Calculations on the ligand transfer F* + BCl3 → Cl* + BFCl2, which hands Cl to a top Hf atom (originally bonded to 5 F and 3 O; already with 2 Cl in place of as many F; already 2.8 Å from its original site) on fluorinated monoclinic HfO2(-111), with 18.3 F per nm² (1.31 nm² cell) with r2SCAN+rVV10 (remark: this method missed its lab check on barriers; a higher saddle may lie on the way; other bonds change too; the saddle covers only part of the step; the starting surface has a lower form; the surface is metastable, as it has a lower form) yield a reverse barrier (from the adsorbed products) of 0.81 eV.
Calculations on a Si dangling bond (backed by two O and one Si) near the interface of SiO2 on Si(111) (1.4 Å into the amorphous SiO2 from interface 1, total charge +1, reaction: Si-H + H on an anion → bare Si + H2) with HISS (remark: one path at one site in one model; the same calculation in HSE06 missed its lab check) yield a reverse barrier of 0.63 eV.
With HSE06-D3(BJ)//r2SCAN+rVV10, we obtain for the etch step (*O)Si(CH3)3 + FNO(g) → (*O)SiF(CH3)2 + CH3(NO)(g) (FNO replacing CH3) on α-cristobalite SiO2(101) with 2.4 OSiMe3 and 2.4 OH per nm² (1.63 nm² cell) (remark: r2SCAN+rVV10 missed its lab check on barriers; a lower path may exist; a structure isn't fully relaxed) a reverse barrier (from the adsorbed products) of 3.76 eV.
With r2SCAN+rVV10, we obtain for the etch step (*Ge)2(*SiCl)SiCl + Cl(g) → (*Ge)2SiCl2 + *SiCl• (Cl• breaking the Si-Si dimer bond; Ge in place of two of the site's Si neighbours) on Si(100)-(2×1):Cl with one Cl on each dimer atom (periodic surface cell, 1.18 nm² in area) (remark: this method missed its lab check on barriers; its electronic state is in doubt; other bonds change too; semilocal DFT tends to lower or remove radicals' barriers; the etchant has already bound at the start; the path was followed in a higher electronic state; the saddle covers only part of the step; the saddle may be that of another motion) a reverse barrier of 0.52 eV.
Calculations on the etch step (*Si)GeCl3 + HCl(g) → *SiH + GeCl4(g) (HCl breaking the last Ge-Si back bond; once the site has reacted with 2 Cl2) on (100)-(2×1) Si0.5Ge0.5 with one Cl on each dimer atom (Ge site, starting bonds (Å): Cl 2.17, Cl 2.17, Cl 2.17, Si 2.52, cell 1.22 nm²) with RPBE//r2SCAN+rVV10 (remark: r2SCAN+rVV10 missed its lab check on barriers; a barrierless path may exist; a higher saddle may lie on the way; includes the strain of a crowded layer; one random arrangement of the alloy; the saddle covers only a later part of the step; the saddle covers only part of the step) yield a reverse barrier (from the adsorbed products) of 2.47 eV.
Calculations on V_O near the a-Al2O3/a-InGaZnO4 interface (0.4 Å into the amorphous Al2O3 from interface 2, total charge +1, reaction: H in the O vacancy → the vacancy + H on a nearby anion) with HISS (remark: one path at one site in one model; the products have a lower arrangement; not checked against measurements) yield a reverse barrier of 0.59 eV and a reaction energy (final less initial state) of 1.03 eV.
With DFT (r2SCAN), we obtain for V_O near the a-HfO2/a-SiO2 interface (1.2 Å into the amorphous HfO2 from interface 1, total charge +2, reaction: H in the O vacancy + H on a nearby anion → the vacancy + H2) (remark: one path at one site in one model; an end point may not be fully relaxed; may include a change elsewhere in the stack; not checked against measurements) a reverse barrier of 0.84 eV.
With HISS, we obtain for a near-interface N dangling bond back-bonded to three Ga atoms in Al2SiO5/GaN(0001) (1.1 Å into the GaN from interface 2, the N face, (000-1), of GaN against Al2SiO5, total charge 0, reaction: N• + H2 → N-H + H) (remark: one path at one site in one model; the released atom ends up bonded, not free; a doubtful saddle; no saddle lies above both ends; not checked against measurements) a reverse barrier of 0.96 eV.
Calculations on V_O near the a-SiO2/a-InGaZnO4 interface (2.2 Å into the amorphous InGaZnO4 from interface 2, total charge +2, reaction: H in the O vacancy + H on a nearby anion → the vacancy + H2) with hybrid DFT (HSE06) (remark: one path at one site in one model; not checked against measurements) yield a reverse barrier of 0.11 eV.
With r2SCAN+rVV10, we obtain for the etch step (*N)SiF3 + H2O(g) + H2O(g) → *NH + H2O(g) + SiF3(OH)(g) (H2O breaking the last Si-N back bond, with a second H2O as the proton's relay; once the site has reacted with 2 HF; the site also has a dative bond) on β-phase Si3N4(0001) with mixed surface termination, 6.0 NH2 plus 6.0 NH per nm² (periodic surface cell, 1.50 nm² in area) (remark: this method missed its lab check on barriers; a higher saddle may lie on the way; other bonds change too; the by-product is still bonded; the reference surface relaxed to a lower form) a reverse barrier (from the adsorbed products) of 1.44 eV and an overall barrier (largest rise from any state to a later one, desorption included) of 1.44 eV.
Calculations on an N vacancy near the Si3N4/Al0.25Ga0.75N interface, polar faces of Al0.25Ga0.75N (1.4 Å into the Al0.25Ga0.75N from interface 1, the metal face, (0001), of Al0.25Ga0.75N against Si3N4, total charge +2, reaction: H in the N vacancy → the vacancy + H on a nearby anion) with HISS (remark: one path at one site in one model; the products have a lower arrangement; not checked against measurements) yield a reverse barrier of 1.39 eV and a reaction energy (final less initial state) of 1.22 eV.
Calculations on an N dangling bond (backed by three Si) near the interface of Si3N4 on Si(111) (5.2 Å into the amorphous Si3N4 from interface 1, total charge 0, reaction: N• + H2 → N-H + H) with LC-ωPBE (remark: one path at one site in one model; not checked against measurements) yield a reverse barrier of 0.56 eV.
With RPBE, we obtain for a Ga dangling bond backed by two As atoms and one O atom near the Al2O3 interface with the cation-terminated (001) face of In0.5Ga0.5As (0.5 Å into the In0.5Ga0.5As from interface 2, the lower cation-terminated (001) face of In0.5Ga0.5As against Al2O3, total charge 0, reaction: Ga• + HCl → Ga-Cl + H) (remark: one path at one site in one model; the dangling bond's spin starts on another atom; the released atom ends up bonded, not free; the products have a lower arrangement; not checked against measurements) a reverse barrier of 0.97 eV and a reaction energy (final less initial state) of -0.88 eV.
With r2SCAN+rVV10, we obtain for a Si dangling bond bonded to two C atoms and one N atom near the interface between nitrided SiO2 and 4H-SiC(11-20) (0.6 Å into the 4H-SiC from interface 1, total charge 0, reaction: Si• + HCl → Si-Cl + H) (remark: one path at one site in one model; the products have a lower arrangement; not checked against measurements) a reverse barrier of 0.45 eV.
Calculations on an N dangling bond (backed by three Ga) near the interface of Al2O3 on GaN(0001) (1.0 Å into the GaN from interface 2, the N face, (000-1), of GaN against Al2O3, total charge 0, reaction: N• + H2 → N-H + H) with HISS (remark: one path at one site in one model; not checked against measurements) yield a reverse barrier of 0.52 eV.
Calculations on the reaction GeH3* + H* → GeH2* + H2(g) (elimination from an adsorbed fragment; the group's H leaves with the other site's H) at the two atoms of one dimer (Ge-GeH3 and Ge-H) on otherwise H-covered Ge(001)-2×1 (2.56 nm² cell) with r2SCAN+rVV10 (remark: not checked against measurements; a lower path may exist; may be too high, as the path was followed without spin; the path's product lies well above the lowest) yield a reverse barrier (from the adsorbed products) of 0.40 eV.
Calculations on regular O site near the interface between amorphous In2O3 and amorphous HfO2 on top of it (5.5 Å into the amorphous HfO2 from interface 2, total charge +1, reaction: O-H → H on another O, sought towards the channel's middle) with DFT (r2SCAN) (remark: one path at one site in one model; not checked against measurements) yield a reverse barrier of 0.11 eV.
Calculations on the etch step *Ga + *OH + HBr(g) → *Ga-Br + H2O(g) (HBr turning OH into H2O) on (10-10)-oriented GaN with one Ga–OH bond per surface Ga and one N–H bond per surface N (simulation box with 0.99 nm² in-plane area) with HSE06-D3(BJ)//r2SCAN+rVV10 (remark: not checked against measurements; a higher saddle may lie on the way; the saddle covers only a later part of the step; the saddle covers only part of the step) yield a reverse barrier (from the adsorbed products) of 0.70 eV.
Calculations on V_O near the a-HfO2/a-InGaZnO4 interface (6.7 Å into the amorphous InGaZnO4 from interface 2, total charge +2, reaction: H in the O vacancy + H on a nearby anion → the vacancy + H2) with DFT (r2SCAN) (remark: one path at one site in one model; the H2 is bound to the site; the end is hardly a minimum; not checked against measurements) yield a reverse barrier of 0.01 eV.
Calculations on the reaction PH3(g) → PH2* + H* (dissociative adsorption) at the two atoms of one dimer (bare Si and bare Si) on clean Si(001)-(2×1) with one subsurface As atom just below the reaction site (slab model with a 2.36 nm² lateral cell) with RPBE//r2SCAN+rVV10 (remark: r2SCAN+rVV10 missed its lab check on barriers; its electronic state is in doubt) yield a reverse barrier of 1.64 eV.